Calculated properties

| Formula | System | Theory | Remark | Energy as two hydroxyls less that as the whole molecule [eV] |
|---|---|---|---|---|
| amorphous Ga₂O₃ with one added water molecule (intact or forming two hydroxyl groups) | mean over sites beside voids | HISS | a learned potential made the glass; not checked against measurements, and a related check on crystals missed | -0.53 |